DFT results

When BiSnCoLa₄ in Cmcm, orthorhombic is calculated with r2SCAN, the absorption of a small sphere in water (400 to 700 nm) is 15 μm²/μm³ and the absorption of a small sphere in water (700 to 1350 nm) is 5.8 μm²/μm³. When Ga₃NiBa in I4mm, tetragonal is calculated with r2SCAN, the absorption of a small sphere in water (400 to 700 nm) is 20 μm²/μm³ and the absorption of a small sphere in water (700 to 1350 nm) is 4.9 μm²/μm³.